DFT results

We ran r²SCAN+rVV10 on Hg₂Cd₂TeSe₃ (space group C2) (temperature: 300) and found that its lattice thermal conductivity along c at 300 K by the Boltzmann equation in r2SCAN is 0.45 W/(m K).